Calculated properties

## unsupported (001) nanosheet of 6 cation layers taken from the θ polymorph of Al2O3 (C2/m), 2×1 slab with HCl adsorbed on both sides, 2 per 34 Å² on each, indexed to a 11.8 × 2.9 × 5.6 Å cell
r2SCAN+rVV10 results
remark: not checked against measurements
mean cation Bader charge in cation layer 1 (counted from the surface, mean of both faces): 2.50 e
mean cation Bader charge in cation layer 2 (counted from the surface, mean of both faces): 2.50 e
mean cation Bader charge in cation layer 3 (counted from the surface, mean of both faces): 2.50 e

## zinc-blende SiC, point defect F_C, +3 charge state, excluding phonon scattering by free carriers
HSE06 (partly with r2SCAN force constants) + T-matrix and Boltzmann transport results
remark: the same calculation in r2SCAN missed its lab check on dopants that give free carriers; the defect's scattering is probably a little low; rough, as it's largely extrapolated to long waves; rough, as a distortion around the defect is nearly unstable
lattice thermal conductivity at 300 K (1e21 defects/cm³): 74.7 W/(m K)

## two-atom system of uncharged B and I in free space, lowest-energy state found, separate α and β spatial orbitals
scalar-relativistic r2SCAN results
expectation value of S² (0.5 Å apart): 2.00
expectation value of S² (0.6 Å apart): 2.00
expectation value of S² (0.7 Å apart): 2.01
expectation value of S² (0.8 Å apart): 2.01
expectation value of S² (0.9 Å apart): 2.01
expectation value of S² (1 Å apart): 2.01

## bare Ru(0001) slab, C atom (in C5H4; bonded to H and 2 C, and to Ru of the surface; C-C 1.47 to 1.48 Å, C-surface Ru 2.10 Å; one of 2 alike) of the adsorbed product of the step C5H5* → C5H4* + H* (earlier: Cp is adsorbed alone), areal coverage of 0.99 per square nanometer
PBEsol ΔSCF on r2SCAN+rVV10 geometries results
remark: its lab check passed, but had no case like this; the product may have lower forms
core-level C 1s binding energy (from the Fermi level, calibrated to one measured line): 283.78 eV

## vacancy-compensated Y-doped Pca2₁ HfO2, Y on 12.5% of cation sites and vacancies on 3.12% of O sites, stress-free cell, one SQS of composition Hf28Y4O62, uniform +P to -P reversal, polar ↔ spacer layers
r2SCAN+rVV10 results
volume per cation site (at the transition state): 33.85 Å³
calculated band gap (at the transition state): 4.4 eV

## ordered Hf0.5Zr0.5O2 in P21, No. 4, point defect Ge_Hf, chemically ordered alloy
r2SCAN with HSE06 band edges results
remark: such peaks were too low in GaN
emission peak if radiative (hole capture at charge -2): 2.33 eV

## gas-phase reaction SiCl3(CH2CH2CH3) + SiH3OH → SiCl2(OSiH3)(CH2CH2CH3) + HCl, second reactant: a molecular model of a lone silanol, in its smallest model; surface modeled: silica
transition-state theory with Eckart tunneling on PW6B95-D3(BJ)//ωB97X-D3(BJ) results
remark: not checked against measurements; part of the path wasn't followed, so the barrier may be higher
log10 of the rate constant in cm³ molecule⁻¹ s⁻¹ (100 °C, high-pressure limit): -24.1
log10 of the rate constant in cm³ molecule⁻¹ s⁻¹ (200 °C, high-pressure limit): -22.3
log10 of the rate constant in cm³ molecule⁻¹ s⁻¹ (300 °C, high-pressure limit): -21.1
log10 of the rate constant in cm³ molecule⁻¹ s⁻¹ (400 °C, high-pressure limit): -20.2

## otherwise clean Si(001)-2×1, band of the Si-Cl stretch of Cl bonded to Si (mixed with the motion of the slab's own bonds; one mode per cell) at the reacting site before the step Cl* + H* → HCl(g) (at the two atoms of one dimer (Si-Cl and Si-H)), 2.4 nm² cell
DFT-PBEsol results
remark: not checked against measurements; rough, from few k-points
infrared intensity (per cell, summed over both in-plane directions): 57 km/mol

## F_Mo defect 1.4 Å below the Mo(100) surface, F does not stay on-site when relaxed
rev-vdW-DF2 results
remark: metastable, as a structure with a displaced host atom lies over 1 eV lower
height of F above the clean surface's top atoms: -2.62 Å
displacement of F from the lattice site: 1.18 Å
distance from F to the nearest Mo: 2.11 Å
Bader charge of F: -0.79 e
largest displacement of a host atom: 0.71 Å

## CH2C(CH)O on the (111) surface of platinum
optB88-vdW//rev-vdW-DF2 results
remark: the same calculation in rev-vdW-DF2 missed its lab check
formation energy (against CH4(g), H2O(g) and H2(g)): 3.40 eV

## Y substituting for Hf at the 180° domain wall on (100) in ferroelectric orthorhombic (Pca2_1) Hf0.5Zr0.5O2, with the tetragonal pattern reversed and the polar layers in register, cations ordered in planes that alternate along c, charge -1, defect at (0, 0, 0) of the non-polar parent's cell, one defect per 51 Å² of wall
r2SCAN+rVV10 results
remark: not checked against measurements; uncorrected for its images' field, which can attract the wall
binding energy to the wall (positive if they attract): 0.113 eV
size of its energy difference between the two domains: 0.004 eV

## SiI2 on the (111) surface of copper
r2SCAN+rVV10//rev-vdW-DF2 results
remark: the same calculation in rev-vdW-DF2 missed its lab check; some starts fell apart, so it may be short-lived
adsorption energy (negative if bound): -2.82 eV
formation energy (against HI(g), SiH4(g) and H2(g)): -2.64 eV